First-principles data

TASK on r2SCAN geometries run on Mg-substituted GaN (P63mc, Ga-site dopant fraction 1.39%, dopant density 6.1×10²⁰ cm⁻³), periodic array of neutral dopants, at the undoped r2SCAN lattice, no spin-orbit coupling (remark: not checked against measurements) finished: distance of E_F below the VB edge = 0.090 eV, ε_c − ε_F = 3.080 eV
TASK on r2SCAN+rVV10 geometries run on MoS2 (2H polytype, P63/mmc) containing 3.7×10²⁰ Ta atoms per cm³ on 2% of its Mo lattice sites, bulk layered crystal, periodic array of neutral dopants, at the undoped r2SCAN+rVV10 lattice, no spin-orbit coupling (remark: not checked against measurements) finished: E_F depth below E_V (undoped host in the RBA, same hole density p) = 0.252 eV, DOS(E_F) of the pristine host under equivalent rigid-band hole doping = 2.2e+21 per eV per cm³
HSE06 on r2SCAN geometries run on B-substituted Si3Ge (P-4m2, 3.12% of Ge atoms replaced, dopant density 3.8×10²⁰ cm⁻³), ordered alloy, periodic array of neutral dopants, at the undoped r2SCAN lattice, no spin-orbit coupling (remark: not checked against measurements) finished: E_V − E_F (undoped host with the same number of holes in jellium) = 0.186 eV
r²SCAN run on Al-doped Si (Fd-3m, 9.2×10²⁰ cm⁻³, 1.85 at.% substitutional Al), periodic array of neutral dopants, at the undoped r2SCAN lattice, no spin-orbit coupling (remark: not checked against measurements) finished: E_V − E_F (undoped host with the same number of holes in jellium) = 0.286 eV
r²SCAN run on F-43m InP containing 3.1×10²⁰ cm⁻³ of Be_In defects (1.56% of In sites), periodic array of neutral dopants, at the undoped r2SCAN+rVV10 lattice, no spin-orbit coupling (remark: not checked against measurements) finished: E_V − E_F (undoped host with the same number of holes in jellium) = 0.112 eV
r²SCAN run on InP (F-43m) with C on 3.7% of the P sites (7.3×10²⁰ cm⁻³), periodic array of neutral dopants, at the undoped r2SCAN+rVV10 lattice, no spin-orbit coupling (remark: not checked against measurements) finished: E_V − E_F (undoped host with the same number of holes in jellium) = 0.195 eV
HSE06 on r2SCAN+rVV10 geometries run on MoS2 (2H polytype, P63/mmc) containing 7.7×10²⁰ As atoms per cm³ on 2.08% of its S lattice sites, bulk layered crystal, periodic array of neutral dopants, at the undoped r2SCAN+rVV10 lattice, no spin-orbit coupling (remark: not checked against measurements) finished: distance of E_F below the VB edge = 0.403 eV, ε_c − ε_F = 1.768 eV
LAK on r2SCAN geometries run on Al-doped Ge (Fd-3m, 3.4×10²⁰ cm⁻³, 0.781 at.% substitutional Al), periodic array of neutral dopants, at the undoped r2SCAN lattice, no spin-orbit coupling, conduction band edge taken at L (remark: not checked against measurements) finished: E_F depth below E_V (undoped host in the RBA, same hole density p) = 0.209 eV, DOS(E_F) of the pristine host under equivalent rigid-band hole doping = 2.6e+21 per eV per cm³